Calculated properties

With AM05, we obtain for Sc₅HfAg₄ in P4/mmm a density of states within about 0.2 eV of the Fermi energy of 1.033 states/eV per atom.